Computed values

| Formula | Case | Theory | Remark | Intrinsic-atomic-orbital (IAO) charge of O (ground state) [e] |
|---|---|---|---|---|
| amorphous Al2O3 on amorphous SiO2 | O atom (bonded to 3 Al at 1.78 to 1.88 Å; 2.6 Å from the defect's centre; 5.4 Å into the amorphous Al2O3 from the interface) at an O vacancy (charge -2; 5.2 Å into the amorphous Al2O3 from the interface) in a stack | hybrid DFT (HSE06) | one small model of the interface | -0.90 |
| amorphous In3GaZn2O8 with an amorphous HfO2 overlayer | O atom (bonded to 1 H at 0.99 Å, 1 Zn at 2.17 Å, 1 In at 2.18 Å and 1 Hf at 2.28 Å; bonded to the added H; 0.5 Å into the amorphous In3GaZn2O8 from the interface) at an O vacancy with added 2 H (charge +2; 0.4 Å into the amorphous In3GaZn2O8 from the interface) in a stack | hybrid DFT (HSE06) | one small model of the interface | -0.86 |
| amorphous SiO2 on amorphous InGaZnO4 (model 2) | O atom (bonded to 1 Zn at 1.93 Å and 2 In at 2.06 Å; 2.7 Å from the defect's centre; 2.8 Å into the amorphous InGaZnO4 from the interface) at a Ga vacancy with added H (charge -2; 1.1 Å into the amorphous InGaZnO4 from the interface) in a stack | hybrid DFT (HSE06) | one small model of the interface; includes a wider rearrangement of the stack; atoms move off their sites | -0.98 |
| heterostructure of SiO2 on 4H-SiC with (11-20) substrate orientation | O atom (bonded to 1 H at 0.97 Å and 2 Si at 1.79 to 1.80 Å; bonded to the added H; 0.5 Å into the amorphous SiO2 from the interface) at N on C's site with added H (charge +2; 0.5 Å into the 4H-SiC from the interface) in a stack | hybrid DFT (HSE06) | one small model of the interface | -0.72 |
| amorphous InGa3Zn2O8 with an amorphous HfO2 overlayer | O atom (bonded to 1 H at 0.96 Å, 1 Zn at 1.99 Å, 1 In at 2.17 Å and 1 Hf at 2.36 Å; bonded to the added H; 0.1 Å into the amorphous InGa3Zn2O8 from the interface) at a Ga vacancy with added 2 H (charge +2; spin moment 1 μB; 2.3 Å into the amorphous InGa3Zn2O8 from the interface) in a stack | hybrid DFT (HSE06) | one small model of the interface; includes a wider rearrangement of the stack; an unsure alignment; atoms move off their sites; the passivant doesn't stay bonded at the defect | -0.87 |
| SiO2/Si(110) stack | added O atom (bonded to 2 Si at 1.62 Å with an angle of 136°; 0.3 Å into the Si from the interface) at interstitial O (charge 0; 0.3 Å into the Si from the interface) in a stack | hybrid DFT (HSE06) | one small model of the interface | -0.89 |
| amorphous HfO2 on monolayer WSe2 | O atom (bonded to 3 Hf at 1.99 to 2.17 Å; 0.2 Å from the defect's centre; 6.2 Å into the amorphous HfO2 from the interface) at an O vacancy (charge +2; 6.4 Å into the amorphous HfO2 from the interface) in a stack | HSE06 on HSE06+D3(BJ) geometries | one small model of the interface; includes a wider rearrangement of the stack; an unsure alignment; atoms move off their sites; the defect has rebonded away from its first site | -0.77 |
| amorphous InGaZn4O7 with an amorphous Al2O3 overlayer | O atom (bonded to 2 Zn at 1.89 to 1.96 Å and 1 In at 2.01 Å; 4.7 Å from the defect's centre; 6.3 Å into the amorphous InGaZn4O7 from the interface) at N on O's site with added H (charge 0; 6.8 Å into the amorphous InGaZn4O7 from the interface) in a stack | hybrid DFT (HSE06) | one small model of the interface; includes a wider rearrangement of the stack | -1.19 |
| amorphous Al2O3 on bixbyite In2O3(001) | O atom (bonded to 2 Al at 1.70 to 1.72 Å with an angle of 132°; 2.9 Å from the defect's centre; 4.7 Å into the amorphous Al2O3 from the interface) at an O vacancy (charge +2; 1.9 Å into the amorphous Al2O3 from the interface) in a stack | hybrid DFT (HSE06) | one small model of the interface; includes a wider rearrangement of the stack | -0.95 |